First-principles data

1. rhombohedral Hf4NbN5 in R-3m, #166: MACE-MPA-0 (machine-learned potential) volume per atom 11.5 A^3/atom